* Ga2Se5 in C2/m, no. 12: rev-vdW-DF2 atomic volume 24.9 Å³ per atom